Computed values

Al2CS (P-4m2), Zn_Al, site fraction 1/16 / hybrid DFT (HSE06) (remark: doubtful: it includes the strain energy of another functional's geometry) / substitution energy E_sub: 3.0 eV
ordered PbSe0.625Te0.375 (C2/m), S_Te (site 1 of 2), site fraction 1/9 / PET-MAD-S 1.6 (machine-learned potential) / substitution energy E_sub: -0.2 eV
WCr4Ga (F-43m), Sb_Cr, site fraction 1/16 / MACE-MPA-0 (machine-learned potential) / substitution energy E_sub: 1.6 eV
Hf3S5Te (P3m1), Bi substituting for Te, 1 in 4 / r2SCAN+SOC (remark: doubtful: it includes the strain energy of another functional's geometry) / substitution energy E_sub: 1.4 eV
InCdBr3 (Pnma), S substituting for Br (2-fold site), 1 in 24 / DFT (r2SCAN) / substitution energy E_sub: 1.4 eV
Ag2ZnSnS3Te (P1), I_Te, site fraction 1/5 / DFT (r2SCAN) / substitution energy E_sub: 0.0 eV
Hg2Mo2O7 (P-1), Ta substituting for Mo (site 1 of 2), 1 in 8 / DFT (r2SCAN) / substitution energy E_sub: -1.0 eV
cubic Pt3Al, In_Pt, site fraction 1/24 / r2SCAN+SOC (remark: doubtful: it includes the strain energy of another functional's geometry) / substitution energy E_sub: -0.3 eV
LaRhP (I41md), Sb substituting for P, 1 in 10 / SevenNet-0 (machine-learned potential) / substitution energy E_sub: 1.0 eV
MgNbIrNi (F-43m), Ag_Ir, site fraction 1/8 / MS-B86bl (remark: doubtful: it includes the strain energy of another functional's geometry) / substitution energy E_sub: 1.6 eV
thortveitite-type In2Ge2O7 (C2/m), Nb substituting for In, 1 in 6 / hybrid DFT (HSE06) / substitution energy E_sub: -0.8 eV
chalcopyrite AgAlTe2, Be on the Ag site, 1 in 10 / DFT-PBEsol (remark: doubtful) / substitution energy E_sub: 1.1 eV
In6Ga2As5Sb3 (Pm), Te_As (site 3 of 5), site fraction 1/10 / r2SCAN+D3(BJ)-ATM+SOC / substitution energy E_sub: 0.4 eV
Au4In3Sb (I4/mmm), Ag_In (site 1 of 2), site fraction 1/12 / TM (remark: doubtful: it includes the strain energy of another functional's geometry) / substitution energy E_sub: 0.8 eV
Cd5ZnS4Se2 (Pmm2), Hg substituting for Cd (next to 2 S and 2 Se), 1 in 20 / DFT-PBEsol / substitution energy E_sub: 0.8 eV
Cu2CdSnTe4 (I-42m), Si substituting for Cd, 1 in 4 / SevenNet-0 (machine-learned potential) / substitution energy E_sub: 1.1 eV